Relaxed structures from a DFT study of N on O's site next to S on O's site in ZnO (P63mc)

They can include metastable forms, forms that only their symmetry keeps from distorting, and reference structures, such as a clean host or a free molecule. Many lattices were held, and may come from another functional. Learned potentials proposed many of the starting structures, and made any amorphous part.

A supercell with the defect (1 N, 34 O, 1 S and 36 Zn atoms, charge -1), relaxed in r2SCAN:
72
Lattice="1.6177 -8.4059 -5.2115 -1.6177 8.4059 -5.2115 9.7063 0 -5.2115" pbc="T T T"
O 8.095 -0.922 -13.626
Zn 9.747 -1.819 -12.998
Zn 8.1 0.947 -12.99
O 4.878 0.919 -11.056
O 8.065 6.533 -11.061
O 8.114 -4.635 -11.036
O 6.489 -1.888 -11.043
O 9.632 -1.867 -11.033
O 8.03 0.966 -11.025
O 6.447 3.755 -11.027
Zn 4.867 -0.951 -10.497
Zn 1.62 -0.944 -10.544
Zn 6.496 -3.734 -10.378
Zn 9.745 -3.714 -10.421
Zn 8.054 -0.893 -10.411
Zn 3.245 1.781 -10.425
Zn 6.441 1.898 -10.388
Zn 4.812 4.676 -10.423
Zn 8.047 4.699 -10.376
O 1.587 -0.911 -8.58
O 3.234 -3.779 -8.547
O 4.883 -0.912 -8.524
O 3.242 1.834 -8.472
O -0.019 1.854 -8.487
O 8.107 -6.514 -8.426
O 6.466 -3.719 -8.403
O 9.699 -3.741 -8.446
O 8.066 -0.922 -8.436
O 6.451 1.89 -8.418
O 1.623 4.585 -8.352
O 4.849 4.662 -8.447
O 8.083 4.707 -8.405
Zn 3.219 -1.866 -8.089
Zn 1.621 6.513 -7.886
Zn 6.485 -7.44 -7.807
Zn 4.831 -4.664 -7.821
Zn 8.086 -4.654 -7.787
Zn 1.625 -4.644 -7.815
Zn 9.668 -1.881 -7.816
Zn 6.448 -1.847 -7.796
Zn 4.841 0.92 -7.793
Zn 8.068 0.944 -7.811
Zn -0.042 3.683 -7.787
Zn 3.276 3.667 -7.779
Zn 6.474 3.754 -7.794
Zn 4.886 6.512 -7.793
Zn 1.604 0.913 -7.739
O 3.237 -7.473 -5.894
O 1.635 6.51 -5.881
O 4.889 -4.766 -5.843
O 1.586 -4.75 -5.839
S 3.23 -1.925 -5.838
O 6.534 -1.864 -5.822
O 8.065 0.91 -5.838
N 1.564 1.026 -5.83
O 4.924 1.006 -5.824
O 3.302 3.744 -5.824
O -0.079 3.791 -5.832
Zn 1.622 4.606 -5.314
Zn 1.61 -6.613 -5.226
Zn 8.125 -0.926 -5.17
Zn 3.185 1.824 -5.229
Zn -0.002 1.901 -5.208
Zn 6.518 1.93 -5.185
Zn 3.242 -4.025 -5.094
Zn 5.031 -0.807 -5.127
Zn 1.424 -0.739 -5.143
O 4.897 -0.921 -3.165
O -0.047 1.897 -3.198
O 3.265 1.88 -3.219
O 1.585 -0.94 -3.15
Zn 1.61 0.974 -2.668

A supercell with the defect (1 N, 34 O, 1 S and 36 Zn atoms, charge -1), relaxed in HSE06:
72
Lattice="1.6177 -8.4059 -5.2115 -1.6177 8.4059 -5.2115 9.7063 0 -5.2115" pbc="T T T"
O 8.096 -0.924 -13.629
Zn 9.746 -1.826 -13.001
Zn 8.102 0.944 -12.993
O 4.876 0.922 -11.055
O 8.067 6.532 -11.06
O 8.113 -4.638 -11.037
O 6.486 -1.887 -11.043
O 9.631 -1.87 -11.034
O 8.031 0.962 -11.027
O 6.448 3.754 -11.026
Zn 1.616 -0.94 -10.539
Zn 4.867 -0.948 -10.497
Zn 6.494 -3.736 -10.385
Zn 9.741 -3.715 -10.418
Zn 8.054 -0.897 -10.413
Zn 3.246 1.787 -10.427
Zn 6.444 1.894 -10.391
Zn 4.815 4.676 -10.42
Zn 8.052 4.695 -10.383
O 1.585 -0.912 -8.575
O 3.232 -3.778 -8.541
O 4.882 -0.912 -8.522
O 3.244 1.839 -8.472
O -0.02 1.857 -8.485
O 8.108 -6.516 -8.427
O 6.468 -3.72 -8.407
O 9.699 -3.743 -8.442
O 8.067 -0.926 -8.436
O 6.452 1.886 -8.419
O 1.625 4.59 -8.354
O 4.851 4.662 -8.443
O 8.084 4.702 -8.41
Zn 3.218 -1.864 -8.091
Zn 1.62 6.516 -7.885
Zn 6.485 -7.439 -7.808
Zn 4.834 -4.662 -7.823
Zn 8.085 -4.657 -7.788
Zn 1.624 -4.647 -7.814
Zn 9.671 -1.883 -7.816
Zn 6.448 -1.849 -7.797
Zn 4.838 0.921 -7.793
Zn 8.069 0.94 -7.813
Zn -0.036 3.686 -7.788
Zn 3.273 3.671 -7.777
Zn 6.476 3.75 -7.797
Zn 4.887 6.514 -7.794
Zn 1.606 0.917 -7.739
O 3.237 -7.47 -5.889
O 1.632 6.515 -5.877
O 4.888 -4.76 -5.842
O 1.585 -4.747 -5.836
S 3.228 -1.922 -5.839
O 6.532 -1.864 -5.822
O 8.068 0.91 -5.837
N 1.565 1.022 -5.828
O 4.922 1.005 -5.823
O 3.296 3.746 -5.822
O -0.073 3.789 -5.833
Zn 1.62 4.612 -5.308
Zn 1.609 -6.609 -5.226
Zn 8.125 -0.929 -5.175
Zn 3.183 1.826 -5.227
Zn -0.001 1.898 -5.209
Zn 6.516 1.925 -5.189
Zn 3.241 -4.022 -5.096
Zn 5.03 -0.807 -5.126
Zn 1.421 -0.739 -5.142
O 4.898 -0.919 -3.164
O -0.046 1.895 -3.196
O 3.264 1.881 -3.214
O 1.584 -0.94 -3.148
Zn 1.61 0.972 -2.666

A supercell with the defect (1 N, 34 O, 1 S and 36 Zn atoms, charge -1), relaxed in PBEsol:
72
Lattice="1.6177 -8.4059 -5.2115 -1.6177 8.4059 -5.2115 9.7063 0 -5.2115" pbc="T T T"
O 8.097 -0.923 -13.628
Zn 9.747 -1.824 -13
Zn 8.1 0.947 -12.991
O 4.876 0.92 -11.056
O 8.068 6.534 -11.06
O 8.114 -4.636 -11.037
O 6.487 -1.886 -11.043
O 9.633 -1.869 -11.036
O 8.033 0.966 -11.027
O 6.447 3.754 -11.028
Zn 4.865 -0.95 -10.494
Zn 1.621 -0.943 -10.537
Zn 6.495 -3.734 -10.382
Zn 9.743 -3.714 -10.418
Zn 8.056 -0.893 -10.412
Zn 3.245 1.785 -10.423
Zn 6.442 1.896 -10.389
Zn 4.813 4.677 -10.42
Zn 8.049 4.697 -10.379
O 1.589 -0.912 -8.574
O 3.232 -3.775 -8.543
O 4.881 -0.912 -8.52
O 3.239 1.834 -8.469
O -0.017 1.853 -8.483
O 8.105 -6.516 -8.427
O 6.466 -3.72 -8.408
O 9.699 -3.742 -8.444
O 8.068 -0.924 -8.438
O 6.452 1.887 -8.42
O 1.623 4.587 -8.356
O 4.848 4.662 -8.445
O 8.083 4.703 -8.409
Zn 3.22 -1.865 -8.075
Zn 1.621 6.513 -7.891
Zn 6.482 -7.44 -7.809
Zn 4.831 -4.664 -7.822
Zn 8.084 -4.656 -7.787
Zn 1.625 -4.645 -7.814
Zn 9.671 -1.882 -7.815
Zn 6.449 -1.848 -7.797
Zn 4.84 0.922 -7.792
Zn 8.07 0.942 -7.812
Zn -0.039 3.684 -7.787
Zn 3.273 3.668 -7.778
Zn 6.473 3.751 -7.795
Zn 4.886 6.513 -7.793
Zn 1.605 0.911 -7.736
O 3.237 -7.473 -5.889
O 1.634 6.513 -5.886
O 4.891 -4.763 -5.845
O 1.585 -4.748 -5.84
S 3.228 -1.922 -5.831
O 6.534 -1.865 -5.825
O 8.067 0.911 -5.839
N 1.565 1.024 -5.831
O 4.92 1.008 -5.824
O 3.297 3.744 -5.822
O -0.075 3.79 -5.832
Zn 1.621 4.613 -5.309
Zn 1.609 -6.61 -5.224
Zn 8.125 -0.927 -5.17
Zn 3.181 1.824 -5.23
Zn 0.003 1.899 -5.209
Zn 6.517 1.927 -5.186
Zn 3.243 -4.022 -5.098
Zn 5.03 -0.806 -5.13
Zn 1.424 -0.738 -5.146
O 1.585 -0.939 -3.155
O 4.897 -0.92 -3.168
O -0.044 1.895 -3.201
O 3.261 1.88 -3.221
Zn 1.61 0.972 -2.662

A supercell with the defect (1 N, 34 O, 1 S and 36 Zn atoms, charge -1), relaxed in RPBE:
72
Lattice="1.6177 -8.4059 -5.2115 -1.6177 8.4059 -5.2115 9.7063 0 -5.2115" pbc="T T T"
O 8.099 -0.922 -13.618
Zn 9.759 -1.814 -12.995
Zn 8.105 0.949 -12.986
O 4.88 0.917 -11.057
O 8.063 6.534 -11.063
O 8.12 -4.629 -11.033
O 6.492 -1.889 -11.04
O 9.637 -1.865 -11.031
O 8.029 0.975 -11.021
O 6.442 3.76 -11.021
Zn 1.626 -0.948 -10.56
Zn 4.864 -0.956 -10.5
Zn 6.503 -3.732 -10.368
Zn 9.755 -3.711 -10.419
Zn 8.056 -0.885 -10.413
Zn 3.243 1.774 -10.429
Zn 6.435 1.903 -10.382
Zn 4.801 4.681 -10.423
Zn 8.041 4.703 -10.368
O 3.233 -3.774 -8.553
O 1.592 -0.906 -8.591
O 4.88 -0.911 -8.522
O -0.012 1.848 -8.491
O 3.234 1.829 -8.475
O 8.11 -6.514 -8.423
O 6.467 -3.717 -8.395
O 9.701 -3.746 -8.445
O 8.065 -0.924 -8.438
O 6.444 1.89 -8.412
O 4.845 4.66 -8.447
O 8.083 4.711 -8.398
O 1.626 4.579 -8.346
Zn 3.218 -1.864 -8.077
Zn 1.624 6.508 -7.905
Zn 6.486 -7.44 -7.812
Zn 4.827 -4.658 -7.824
Zn 8.087 -4.655 -7.78
Zn 1.629 -4.637 -7.814
Zn 9.666 -1.886 -7.82
Zn 6.445 -1.843 -7.791
Zn 4.833 0.918 -7.787
Zn 8.063 0.942 -7.814
Zn -0.042 3.675 -7.786
Zn 3.28 3.659 -7.773
Zn 6.472 3.756 -7.791
Zn 4.889 6.509 -7.792
Zn 1.605 0.907 -7.735
O 3.237 -7.475 -5.907
O 1.638 6.505 -5.894
O 1.586 -4.753 -5.841
O 4.889 -4.769 -5.848
S 3.224 -1.932 -5.834
O 6.53 -1.861 -5.819
O 8.06 0.907 -5.84
N 1.562 1.029 -5.831
O 4.921 1.012 -5.82
O 3.31 3.742 -5.816
O -0.086 3.795 -5.829
Zn 1.623 4.604 -5.324
Zn 1.611 -6.621 -5.233
Zn 8.125 -0.926 -5.161
Zn 3.183 1.822 -5.23
Zn -0.002 1.904 -5.207
Zn 6.521 1.934 -5.182
Zn 3.244 -4.03 -5.09
Zn 5.018 -0.807 -5.132
Zn 1.432 -0.735 -5.145
O 1.586 -0.944 -3.152
O 4.899 -0.922 -3.166
O -0.052 1.901 -3.199
O 3.267 1.883 -3.223
Zn 1.609 0.975 -2.683
